DFT results

A surface Ge atom (bonded to 3 Ge, and to As of the adsorbate; 0.4 Å below the adsorbate-free surface's top heavy atom) beside reacted AsH3 (split into AsH2 (on Ge) and H (on Ge)) on p(2×2) asymmetric-dimer reconstruction of clean Ge(100) (coverage 0.78 per nm²) was studied in HSE06 ΔSCF on r2SCAN+rVV10 geometries (remark: its lab check passed, but had no case like this; a 3p hole stands in for the 3d one; other products may be lower), where its Ge 3d5/2 core-level binding energy (CLBE, from the surface's pre-adsorption vacuum level, aligned to one measured peak) equals 33.55 eV and its ΔE_B(Ge 3d5/2) relative to the substrate line equals -0.27 eV.
Within PBEsol ΔSCF on r2SCAN+rVV10 geometries, a Ge atom (in Cl3Ge; bonded to 3 Cl, and to Ge of the surface) of reacted GeCl4 (split into Cl3Ge (on Ge) and Cl (on Si)) on Si0.5Ge0.5(100)(2×1) surface with one hydrogen atom bonded to each end of every dimer (coverage 0.82 per nm²) (remark: its lab check passed, but had no case like this; one random arrangement of the alloy; a 3p hole stands in for the 3d one; other products may be lower) is found to have a Ge 3d5/2 core-level binding energy (CLBE, from the surface's pre-adsorption vacuum level, aligned to one measured peak) of 35.75 eV and a ΔE_B(Ge 3d5/2) relative to the substrate line of 2.06 eV.